When monoclinic Y3AsSe2 [No. 12] (spin-orbit: if heavy) is calculated with DFT (r2SCAN), the resistivity at 300 K of a square wire 8 nm wide in r2SCAN, with any correction for spin-orbit coupling is 41.8 μΩ cm.
When delta′-NbN [P63/mmc] is calculated with DFT (r2SCAN), the resistivity at 300 K of a square wire 8 nm wide in r2SCAN, with any correction for spin-orbit coupling is 31.4 μΩ cm, the Drude lifetime of the electrons at 300 K in r2SCAN, with any correction for spin-orbit coupling is 28.5 fs, the phonon-limited resistivity at 77 K by Ziman's formula in r2SCAN, with any correction for spin-orbit coupling is 1.26 μΩ cm, the plasma energy in r2SCAN, with any correction for spin-orbit coupling is 3.10 eV, the rise of the phonon-limited resistivity with temperature at 300 K in r2SCAN, with any correction for spin-orbit coupling is 0.457 % per K and the ratio of the highest to the lowest resistivity by direction is 1.27.